First-principles data

monoclinic GaSbTa2O8 (space group P2) was studied in MACE-MPA-0 (machine-learned potential), where its ΔE_f equals -2.43 eV/atom.